Simulation summary

interstitial H near the interface of amorphous HfO2 on amorphous InGaZn4O7, 3.4 Å into the amorphous InGaZn4O7 from interface 1, bonded to 1 O at charge +1, bonded to 2 Zn at charge -1 | TASK (remark: one site in one model; shallow levels aren't counted) | stable charge state across the a-InGaZn4O7 band gap 1 e